bare GaN(10-10) surface, surface N atom (bonded to 3 Ga, and to B of the adsorbate; level with the adsorbate-free surface's top heavy atom) beside intact adsorbed BF3, coverage 1.01 per nm²; r2SCAN ΔSCF on r2SCAN+rVV10 geometries (remark: its lab check passed, but had no case like this; partly dissociated, with a bond stretched by over 18%); binding energy E$_{b}$ of the nitrogen 1s level with respect to the vacuum level of the surface without adsorbates (calibrated to one measured line): 402.34 eV; N 1s binding energy shift relative to the substrate peak: 0.55 eV; initial-state N 1s chemical shift referenced to the substrate signal: 0.12 eV; final-state term of ΔE$_{B}$(N 1s) relative to the substrate peak: 0.43 eV
(NH$_{2}$ + H)/AlN(10-10) (1 NH$_{2}$ per top Al site, 1 H per top N site), etch step *Al + *NH2 + HCl(g) + H2O(g) → *Al-Cl + H2O(g) + NH3(g) (HCl turning NH2 into NH3, with H2O as the proton's relay), 0.93 nm² cell; RPBE//r2SCAN+rVV10 (remark: not checked against measurements); energy of the separated products relative to the separated reactants: -0.87 eV; reaction energy from separated reactants to separated products at the most favorable site found: -0.97 eV; reaction energy before product desorption (relative to isolated reactants): -0.94 eV; product desorption energy (total for both gas molecules): 0.07 eV
(100) germanium with a 2×1 dimer reconstruction and every dimer atom singly H-terminated, etch step (*Ge)GeBr3 → *GeBr + GeBr2(g) (GeBr2 leaving; once the site has reacted with 2 HBr), 1.28 nm² cell; r2SCAN+rVV10 (remark: may include the relief of strain in an etched pit); ΔZPE (separated products minus reactants): -0.03 eV
isolated Mg adatom at the A step of stepped Pt(111) (square microfacet); GGA-PBEsol (remark: the same calculation in r2SCAN+rVV10 missed its lab check on barriers); E$_{d}$ on the upper terrace (hop mechanism): 0.125 eV; edge-diffusion activation barrier at the lower step edge (hop mechanism): 0.439 eV; E$_{a}$ for step descent by hopping (initial state at the upper step edge): 0.364 eV; step-edge (Ehrlich–Schwoebel) barrier for interlayer hopping, descent saddle minus terrace saddle: 0.286 eV; exchange barrier for interlayer transport down the step, measured from the upper-edge site: 0.707 eV; Ehrlich–Schwoebel barrier for exchange (step-descent saddle energy minus terrace saddle energy): 0.630 eV
perovskite BaTiO$_{3}$ with 2 Ba replaced by Pb in a supercell of 8 formula units, one quasi-random cell, stress-free, space group Cm; DD-PBE0 on r2SCAN+rVV10 geometries (remark: not checked against measurements); calculated bandgap energy: 3.55 eV
HfO$_{2}$ (amorphous, 6.7 surface F per nm²), surface Hf atom (bonded to 3 O and 4 F, and to Cl of the adsorbate; 2.7 Å below the adsorbate-free surface's top heavy atom) beside intact adsorbed HCl, coverage 0.84 per nm²; r2SCAN ΔSCF on r2SCAN+rVV10 geometries (remark: its lab check passed, but had no case like this; one small patch, and a learned potential made the glass; the surface is metastable, as it has a lower form; its calibration, in a metal, may not carry over; at best metastable, as a reacted form is lower; less sure for a transition metal in a compound); binding energy E$_{b}$ of the hafnium 4f7/2 level with respect to the vacuum level of the surface without adsorbates (calibrated to one measured line): 22.81 eV
bare Nb(110) substrate, ordered monolayer of the amine C12H27N (R-NH2 → RNH2*, R = dodecyl), 3.72 molecules per nm², 2 per cell; rev-vdW-DF2 (remark: this kind of calculation missed its lab check; such changes were mostly too negative); Φ$_{coated}$ − Φ$_{uncoated}$: -2.33 eV
HfBr$_{2}$ adsorbed on the Si-terminated HfSi(210) surface (b < c < a); RPBE//rev-vdW-DF2 (remark: the same calculation in rev-vdW-DF2 missed its lab check); reaction energy of formation from solid hafnium, gaseous HBr and gaseous H$_{2}$: -3.41 eV
a single Sn adatom on Cu(100); r2SCAN+rVV10; d(ad–Cu), shortest, most stable site: 2.58 angstrom; adatom height at the lowest-energy site, relative to the outermost atom of the clean surface: 1.85 angstrom; Bader charge at the most stable site: 0.28 e; abs(m$_{s}$) of the adatom from Hirshfeld partitioning, lowest-energy adsorption site: 0.00 μ_B
Pd_2/1T-PtSe$_{2}$ (monolayer), lowest form found, unreacted with the surface; r2SCAN+rVV10 (remark: this method missed its lab check; rests on an intact structure that is metastable against reacting with the surface; this method wrongly makes the bulk metal magnetic); E$_{form}$ per atom (vs. bulk metal): 1.62 eV
the aqueous cleavage of the Si-N bond of SiF2-NH in the ring SiF2NH(SiH2NH)3 (a cluster model of silicon nitride) by F⁻, 3 further explicit waters, etchant at 1 mol/L, associative path; PBE0-D3(BJ)/SMD//B3LYP-D4 (remark: this method missed its lab check); Gibbs energy ΔG of transition state 3 (silicon–fluorine bond formation) at 25 °C with respect to the reactants at infinite separation: 63.7 kJ/mol; Gibbs free energy of the fourth intermediate (adduct) relative to the separated reactants at 25 °C: 18.1 kJ/mol; fourth transition-state free energy with respect to infinitely separated reactants (silicon–nitrogen bond cleavage, 25 °C): 32.0 kJ/mol; G$_{rel}$ of the product complex (25 °C, reference: infinitely separated reactants): -25.9 kJ/mol
dissociation of adsorbed CF into C and F adatoms on Ru(0001) with 5.9 preadsorbed N atoms per nm², 1.02 nm² cell; rev-vdW-DF2; C-F separation at the saddle point for the dissociating bond: 1.94 angstrom; magnitude of the imaginary vibrational wavenumber at the saddle point, slab kept rigid: 203 cm^-1; net QTAIM charge on the adsorbate in the transition state: -0.82 e; ZPE correction to the forward barrier: -0.04 eV
α-cristobalite SiO2(101) with 4.9 single silanols per nm², band of the rock of CH3 bonded to Si (mixed with the antisymmetric Si-C stretch of CH3 bonded to Si; the 3rd highest in wavenumber of 3 such; 2 modes per cell) at the reacting site before the step O-SiMe3* + Si2Cl6 → O-Si(SiCl3)Cl2* + SiMe3Cl (earlier: SiMe3(NMe2) binds at O-H and loses NMe2 as HNMe2; SiCl3 = trichlorosilyl), 1.6 nm² cell; r2SCAN+rVV10 (remark: such values missed their lab check in r2SCAN+rVV10; less sure, as it couples to atoms that were held); mean harmonic wavenumber weighted by IR intensity: 666 cm^-1; vibrational wavenumber in the harmonic approximation with hydrogen exchanged for deuterium: 502 cm^-1
a bilayer of GaSe-type GaInSe2 (Se-Ga-In-Se from the bottom) on GaSe-type GaInSe2 (Se-In-Ga-Se from the bottom) midway between AbbA BccB and AbbA CaaC stacking, sites lettered from the bottom, anions in capitals; optB86b-vdW (remark: not checked against measurements; sensitive to the choice of valence shells); E − E(AbbA BccB): 18.36 meV per unit cell; interlayer spacing d (between the facing atomic planes): 3.261 angstrom
(-111) HfF$_{4}$, reaction Hf(hfac)3* + F* → Hf vacancy + HfF(hfac)3(g) at a top Hf atom (originally bonded to 6 F), 1.78 nm² cell; HSE06-D3(BJ)//r2SCAN+rVV10 (remark: not checked against measurements; a state may be metastable); energy change on desorption of the etch product: 2.46 eV
Pd_i in a-SiN:H ([H] = 20 at.%), mean over cells' lowest sites; PBEsol on r2SCAN geometries (remark: not checked against measurements; the glass is a bond-switching model; the guest binds to a flaw of the glass in some cells); transition level (2+/0) above E$_{v}$: 0.74 eV; acceptor ionization energy (0/1−): 2.82 eV
polar orthorhombic (Pca21) HfO2 with Al on 3.12% of the cation sites, Sc on 3.12% of the cation sites and compensating vacancies on 1.56% of the O sites, stress-free, one quasi-random Hf30AlScO63 cell, single domain, axis 1 the long one and 3 along the polarization as counted from fluorite; HSE (remark: not checked against measurements); e33: -1.43 C/m2; e31: -1.65 C/m2; e32: -1.28 C/m2; e15: -0.22 C/m2; e24: 0.52 C/m2
Ag diffusion along the Cu(111)/Al-terminated α-Al$_{2}$O$_{3}$(0001) coincidence interface, matched at 13:4 surface cells, rotated by 13.9°, Al2O3 strained by -4.2% and -4.2%; GGA-PBEsol (remark: the same calculation in r2SCAN missed its lab check; an idealized interface; the cell's two interfaces act on each other across the thin layer); energy of substitutional Ag above the most favourable Ag configuration there: 0.00 eV
MgO, $\mathrm{V_{O}}$-$\mathrm{N_{O}}$ complex, charge 0, spin 1/2, about C2v symmetry, nucleus: Mg with 1 N at 2.04 Å and 4 O at 2.04 to 2.13 Å, 3.14 Å from the atom with the most spin, mean of 2 alike; HSE (remark: the isotropic part lacks core polarization); smallest-magnitude principal value of the ²⁵Mg hyperfine tensor: -1.11 MHz; intermediate-magnitude principal value of the ²⁵Mg hyperfine tensor: -1.14 MHz; principal value of A(²⁵Mg) with the greatest magnitude: -4.32 MHz
Si$_{2}$CN$_{4}$ in Aea2, No. 41, vanadium atom occupying a C lattice site; r2SCAN with HSE06 band edges (remark: not converged with the cell's size; less sure for a partly filled d or f shell; a charge may not be stable; the carriers may be the host's own; the host's gap may be too narrow; this method missed its lab check); double donor level (2+/1+) above E$_{v}$: 0.03 eV; double donor level (2+/1+) below E$_{c}$: 5.74 eV
BN in F-43m, Si on B's site next to a vacancy of N, charge +1, spin 1/2, about Cs symmetry, nucleus: N with 4 B at 1.52 to 1.56 Å, 1.52 Å from the atom with the most spin, mean of 2 alike; r2SCAN on HSE06 geometries (remark: in a test radical the isotropic part was over 25% off the all-electron value); ¹⁴N Fermi contact hyperfine constant: 11.8 MHz; ¹⁴N dipolar HFCC A$_{dip}$ (A∥ = A$_{iso}$ + 2A_dip): 2.37 MHz
AbC/AcB structure of antiparallel (AP) bilayer MgCl$_{2}$, sites lettered from the bottom, anions in capitals; DFT-LDA (remark: not checked against measurements); calculated bandgap energy: 5.84 eV
single interstitial Co atom in a-Ta$_{2}$O$_{5}$, charge +2, mean over cells; DD-PBE0 on r2SCAN geometries (remark: not checked against measurements; a learned potential made the glass); energy barrier to migrate 10 Å from the most stable site: 1.49 eV
bare In0.5Ga0.5As(110), etch step *InCl + HCl(g) → *InCl-Cl + H (on 1 As) (HCl splitting its H-Cl bond; once the site has reacted with 1 HCl), 1.46 nm² cell; rev-vdW-DF2//r2SCAN+rVV10 (remark: not checked against measurements; a higher saddle may lie on the way; other bonds change too; the alloy is an ordered stand-in; the product isn't quite the equation's; the saddle covers only a later part of the step; the saddle covers only part of the step); E$_{a}$,rev: 0.55 eV